Within r²SCAN, the (100) surface plane of C11b niobium disilicide in I4/mmm (4.9 Å slab) is found to have a specific surface energy of 2.33 J/m². As measured, KCl (Fm-3m) has a surface energy of 0.11 J/m² (298 K). The (110) surface of B2 KCl in Pm-3m (8.1 Å film) was studied in GGA-PBEsol (remark: doubtful: it includes the strain energy of another functional's geometry), where its specific surface energy equals 0.22 J/m². Within optB88-vdW, the (10-10) surface plane of NiAs-type PtSn (3.6 Å slab) (remark: doubtful: it includes the strain energy of another functional's geometry) is found to have a specific surface energy of 1.19 J/m². Within optB88-vdW, the (100) surface of Ir2B3 in C2/m (10.5 Å film) (remark: doubtful: it includes the strain energy of another functional's geometry) is found to have a specific surface energy of 1.71 J/m². Within r²SCAN, the (10-10) surface plane of wurtzite aluminum nitride in P6_3mc (10.8 Å slab) is found to have a specific surface energy of 2.44 J/m². Experimentally, the (110) surface of GaP (F-43m) has a surface energy of 1.9 J/m² (zinc-blende, (110) face). The (110) surface plane of 3C-gallium phosphide (7.8 Å slab) was studied in GGA-PBE, where its specific surface energy equals 0.73 J/m². The (110) surface of ZrPtSi in F-43m (6.5 Å film) was studied in GGA-PBE, where its specific surface energy equals 1.96 J/m². The (100) surface plane of niobium diarsenide (NbAs2) in C2/m (16.3 Å slab) was studied in PET-MAD-S 1.6 (machine-learned potential), where its specific surface energy equals 1.50 J/m². Within GGA-PBEsol, the (110) surface plane of scandium tantalate (ScTaO4) in I4_1md (4.8 Å slab) is found to have a specific surface energy of 1.05 J/m². The (001) surface plane of Hg2P3Cl in C2/c (15.0 Å slab) was studied in PET-OMat-S+D3(BJ) (machine-learned potential), where its specific surface energy equals 0.74 J/m². The (11-20) surface plane of ZnHfSb2 in R3m (9.0 Å slab) was studied in GGA-PBE, where its specific surface energy equals -0.32 J/m². The (100) surface plane of TiNbSi2 in Immm (7.1 Å slab) was studied in MACE-MPA-0 (machine-learned potential), where its specific surface energy equals 2.01 J/m².